Computed values

The (001) surface of Sr₃Ga₂O₆ (C2/m, No. 12) was studied in the study of adsorption in HSE06+D4 (starting from r2SCAN's structures) (remark: at this coverage), where its adsorption energy of H by HSE06+D4 equals 0.666 eV. The (112̄0) surface of Bi₃AsTe₃S₃ (R3m, No. 160) was studied in the study of adsorption in HSE06+D4 (starting from r2SCAN+rVV10's structures) (remark: at this coverage), where its adsorption energy of H by HSE06+D4 equals 0.46 eV.